Calculated properties

Q: What does r²SCAN+rVV10 give for C16H12CdN10O6 [P-1, no. 2]?
A: The G is 6.7 GPa, the Young's modulus is 17.7 GPa, the Poisson ratio (ν) is 0.33, the crystallographic density Dx is 1.94 g/cc, the bulk modulus B is 14.3 GPa and the A^U is 5.8.

Task: estimate the r²SCAN+rVV10 result for C13H14AgClN2O4S2 [P-1].
Answer: G 4.9 GPa, Young's modulus 13.1 GPa, Poisson ratio (ν) 0.34, crystallographic density Dx 2.02 g/cc, bulk modulus B 10.8 GPa and A^U 7.9

Q: What does r2SCAN meta-GGA give for Ca3SeO6 [P21/c]?
A: The G is 72.0 GPa, the Young's modulus is 183 GPa, the Poisson ratio (ν) is 0.27, the crystallographic density Dx is 4.06 g/cc, the bulk modulus B is 134 GPa and the A^U is 0.39.

Task: estimate the r²SCAN+rVV10 result for BaPtAl [P4/nmm].
Answer: G 12.9 GPa, Young's modulus 32.4 GPa, Poisson ratio (ν) 0.26, crystallographic density Dx 7.59 g/cc, bulk modulus B 12.8 GPa and A^U 4.6

Task: estimate the r2SCAN meta-GGA result for Zr2Fe2Ge2C [C2/m, no. 12].
Answer: G 87.8 GPa, Young's modulus 222 GPa, Poisson ratio (ν) 0.26, crystallographic density Dx 7.27 g/cc, bulk modulus B 154 GPa and A^U 0.59

Task: estimate the r2SCAN meta-GGA result for Sc9In3N2 [P-3m1].
Answer: G 56.2 GPa, Young's modulus 140 GPa, Poisson ratio (ν) 0.24, crystallographic density Dx 4.77 g/cc, bulk modulus B 90.6 GPa and A^U 0.41

Q: What does r2SCAN meta-GGA give for Sr3InAlSn2 [Imm2, no. 44]?
A: The G is 26.4 GPa, the Young's modulus is 64.3 GPa, the Poisson ratio (ν) is 0.22, the crystallographic density Dx is 4.62 g/cc, the bulk modulus B is 37.3 GPa and the A^U is 0.27.

Q: What does r2SCAN meta-GGA give for ZrFe2P2 [I4/mmm, no. 139]?
A: The G is 133 GPa, the Young's modulus is 328 GPa, the Poisson ratio (ν) is 0.23, the crystallographic density Dx is 6.98 g/cc, the bulk modulus B is 203 GPa and the A^U is 0.07.

Q: What does r2SCAN meta-GGA give for TaZn3Ga3 [R-3m]?
A: The G is 67.6 GPa, the Young's modulus is 169 GPa, the Poisson ratio (ν) is 0.25, the crystallographic density Dx is 8.38 g/cc, the bulk modulus B is 110 GPa and the A^U is 0.37.

Q: What does r2SCAN meta-GGA give for Ca3AuAl3Si2 [P-62m]?
A: The G is 60.5 GPa, the Young's modulus is 143 GPa, the Poisson ratio (ν) is 0.18, the crystallographic density Dx is 4.13 g/cc, the bulk modulus B is 73.4 GPa and the A^U is 0.11.

Task: estimate the r2SCAN meta-GGA result for Nb2RhIrGe2 [Pm, no. 6].
Answer: G 80.3 GPa, Young's modulus 212 GPa, Poisson ratio (ν) 0.32, crystallographic density Dx 9.81 g/cc, bulk modulus B 197 GPa and A^U 0.30

Q: What does r2SCAN meta-GGA give for LaNi2Ir3 [P6/mmm, no. 191]?
A: The G is 90.6 GPa, the Young's modulus is 238 GPa, the Poisson ratio (ν) is 0.31, the crystallographic density Dx is 14.2 g/cc, the bulk modulus B is 214 GPa and the A^U is 0.11.

Q: What does r²SCAN+rVV10 give for Ba5OS4 [I4]?
A: The G is 25.9 GPa, the Young's modulus is 65.3 GPa, the Poisson ratio (ν) is 0.26, the crystallographic density Dx is 4.53 g/cc, the bulk modulus B is 45.4 GPa and the A^U is 0.65.

Q: What does r2SCAN meta-GGA give for ScPdZnIn [F-43m, no. 216]?
A: The G is 31.6 GPa, the Young's modulus is 86.4 GPa, the Poisson ratio (ν) is 0.37, the crystallographic density Dx is 7.85 g/cc, the bulk modulus B is 108 GPa and the A^U is 5.2.

Task: estimate the r²SCAN+U result for Mg14ZnNiO16 [Pmmm, no. 47].
Answer: G 129 GPa, Young's modulus 309 GPa, Poisson ratio (ν) 0.20, crystallographic density Dx 4.02 g/cc, bulk modulus B 171 GPa and A^U 0.13

Q: What does r2SCAN meta-GGA give for CaSc2HfO6 [R3, no. 146]?
A: The G is 77.2 GPa, the Young's modulus is 200 GPa, the Poisson ratio (ν) is 0.30, the crystallographic density Dx is 5.40 g/cc, the bulk modulus B is 162 GPa and the A^U is 0.21.